compound; space group; case; functional; remark; single-band carrier concentration at 295 K from the absolute value of the mean RH [×10²² cm⁻³]; Hall mobility at 295 K normalized to a 1 nm mean free path [cm²/Vs]
Os1 Ta1 Te4; Pmn21; structure optimized with r2SCAN, axes chosen so that c > b > a; HSE06 + Boltzmann transport with a constant mean free path; "the same calculation in r2SCAN missed its lab check; without dispersion, so weakly bound layers or chains may lie too far apart; so anisotropic that a polycrystal's value can lie far from the mean"; 0.123; 7.86
Li1 Rh3; Imm2; at the r2SCAN equilibrium geometry, lattice constants ordered a < c < b; PBEsol + Boltzmann transport with a constant mean free path; "the same calculation in r2SCAN missed its lab check; so anisotropic that a polycrystal's value can lie far from the mean"; 6.89; 1.39
B4 La1 Ru4; P42/n; cell and coordinates from the r²SCAN meta-GGA; HSE06 + Boltzmann transport with a constant mean free path; the same calculation in r2SCAN missed its lab check; 0.947; 3.38
Al1 Y2; Pnma; geometry optimized at the r²SCAN level, axis convention b < a < c; r2SCAN with spin–orbit coupling + Boltzmann transport with a constant mean free path; the same calculation in r2SCAN missed its lab check; 3.40; 0.727